Calculations on orthorhombic Ge4 Ni4 Sc1 Ti2 in Immm with DFT-r2SCAN yield a Ti NQCC (absolute value) of 15.9 MHz, a maximum titanium nuclear quadrupole resonance (NQR) frequency of 3.26 MHz, a Vzz at the Ni nucleus of 1.07 ×10²¹ V/m², an asymmetry parameter η of the Ni EFG tensor of 0.08, a Ni NQCC (absolute value) of 4.19 MHz and a maximum nickel nuclear quadrupole resonance (NQR) frequency of 2.10 MHz.

With DFT-r2SCAN, we obtain for monoclinic Mo4 V8 W1 in Cm a volume of 14 A^3/atom.

With DFT-r2SCAN, we obtain for orthorhombic Co4 Ni1 in Immm a net magnetic moment μ of 1.6 Bohr magnetons per atom.

With DFT-r2SCAN, we obtain for rhombohedral F12 Rb1 Rh3 Tl2 in R-3m a splitting of the top two valence bands of 0.05 eV.

Calculations on orthorhombic B4 Ti1 V3 in Pmm2 with DFT-r2SCAN yield a R(450 nm) of 48 %, a R(550 nm) of 48 %, a R(633 nm) of 52 % and a R(650 nm) of 53 %.

Calculations on triclinic Hg1 O3 V1 in P-1 with r2SCAN+rVV10 shifted to the HSE06 gap yield a direct optical absorption onset E_onset at 1 μm⁻¹ of 3.04 eV, a calculated energy difference ΔE (absorption onset minus band gap) of 0.30 eV, a direct optical absorption onset E_onset at 10 μm⁻¹ of 3.12 eV, a 589 nm absorption coefficient due to k-conserving transitions of 0.00 per μm and a maximum theoretical PV efficiency for a 0.5-micrometer-thick absorber (direct absorption only) of 3.6 %.

Calculations on monoclinic ordered Rb0.5Na0.5SbO2 in C2 with DFT-HSE06 yield a calculated lowest direct bandgap of 3.43 eV, a calculated electronic band gap Eg with SOC included of 3.27 eV and a calculated direct gap Eg,dir with spin-orbit coupling included of 3.42 eV.

With DFT-r2SCAN, we obtain for trigonal Ga2 Mg1 Sr1 Zn2 in P-3m1 an unscreened free-electron (Drude) plasma energy of 4.96 eV, a lowest bare plasma energy over all polarisations of 4.60 eV, a lowest-energy plasmon of 12.32 eV, a solar absorptivity of the opaque material of 40 %, a VLT (10 nm film) of 15 % and a width of the energy range where the principal components of Re ε differ in sign of 0.00 eV.

With r2SCAN+rVV10, we obtain for monoclinic Hf1 S1 Se2 in P21/m a ΔE_hull of 0.0 meV atom⁻¹, an atomisation energy per atom of 5.06 eV/atom, a D_calc of 6.86 g/cc and a ΔEf with SOC of -1.266 eV/atom.

Calculations on orthorhombic Nb3 Ta2 W1 in Cmmm with DFT-r2SCAN yield an average Bader volume of Ta of 18.4 Å^3, an average Bader volume of Nb of 16.2 Å^3 and an average Bader volume of W of 20.4 Å^3.

With DFT-r2SCAN, we obtain for tetragonal Au3 Sr2 Zn5 in P-4m2 an E_f of -0.4 eV/atom.

Calculations on hexagonal C3 In1 Ta4 in P63/mmc with DFT-r2SCAN yield an unscreened free-electron (Drude) plasma energy of 3.41 eV, a lowest bare plasma energy over all polarisations of 2.36 eV, a lowest-energy plasmon of 21.56 eV, a solar absorptivity of the opaque material of 45 %, a VLT (10 nm film) of 13 % and a width of the energy range where the principal components of Re ε differ in sign of 0.00 eV.

With DFT-r2SCAN, we obtain for orthorhombic Sn3 Sr2 Zn5 in Ibam a Sr 4d PDOS at EF (states/eV/Sr atom) of 0.30, a Zn 3d PDOS at EF (states/eV/Zn atom) of 0.008, a Sn 5s PDOS at EF (states/eV/Sn atom) of 0.030 and a Sn 5p PDOS at EF (states/eV/Sn atom) of 0.34.

With DFT-r2SCAN, we obtain for trigonal Ag1 Al1 F6 Sr1 in P-31c an elastic constant C11 of 111 GPa, an elastic constant C12 of 78.2 GPa, an elastic constant C13 of 48.3 GPa, an elastic constant C33 of 57.2 GPa, an elastic constant C44 of 35.6 GPa and an elastic constant C15 of 7.3 GPa.

Calculations on Fe6CN in R-3 with DFT-r2SCAN yield a relative change in magnetic moment per unit volumetric strain, (dM/M)/(dV/V) of 1.03 and a bulk modulus of elasticity of 172 GPa.

With DFT-r2SCAN, we obtain for orthorhombic Rh3 Ta2 in Fdd2 a Ta–Rh nearest-neighbor distance of 2.60 angstrom.

Calculations on monoclinic Gd1 O1 Se2 V1 in C2/m with DFT-r2SCAN yield a Gd 5d orbital occupancy per atom of 1.3, a band center ε_5d − EF of occupied Gd states of -4.29 eV, a Gd 4f orbital occupancy per atom of 7.1, a band center ε_4f − EF of occupied Gd states of -5.42 eV, a V 3d orbital occupancy per atom of 3.5 and a band center ε_3d − EF of occupied V states of -2.15 eV.

With DFT-r2SCAN, we obtain for trigonal Ag2 Ga1 Mg7 in P3m1 a CIELAB lightness L* of 89, a CIE 1976 a* coordinate of 0.00, a CIELAB b* of -3 and a CIELAB chroma C* of 3.

With DFT-r2SCAN, we obtain for tetragonal Fe1 Ge2 Zr2 in P4/mbm a volume of 17 A^3/atom.

Calculations on rhombohedral Eu1 S2 Tl1 in R-3m with r2SCAN+rVV10 yield a Tl 6s orbital occupancy per atom of 1.8, a band center ε_6s − EF of occupied Tl states of -3.88 eV, a Tl 6p orbital occupancy per atom of 0.9, a Eu 5d orbital occupancy per atom of 1.7, a Eu 4f orbital occupancy per atom of 6.5 and a band center ε_4f − EF of occupied Eu states of -0.80 eV.

Calculations on orthorhombic Ca1 Mg1 Np2 O8 in Cmmm with DFT-r2SCAN yield a me* along c of 2.0 m_0 and an electron effective mass along the b axis of 20 m_0.

Calculations on tetragonal Co1 Ta2 Ti2 in I4/mmm with DFT-r2SCAN yield a Vzz at the Ti nucleus of 1.58 ×10²¹ V/m², an asymmetry parameter η of the Ti EFG tensor of 0.00, a Ti NQCC (absolute value) of 9.43 MHz, a maximum titanium nuclear quadrupole resonance (NQR) frequency of 2.02 MHz, a Vzz at the Ta nucleus of 10.0 ×10²¹ V/m² and an asymmetry parameter η of the Ta EFG tensor of 0.00.

With DFT-r2SCAN, we obtain for cubic Mn1 Rh5 S8 in F-43m a local magnetic moment on Mn of 3.87 μ_B.

Calculations on cubic Ba1 Ge1 Ir1 in P213 with DFT-r2SCAN yield a volume of 26 A^3/atom.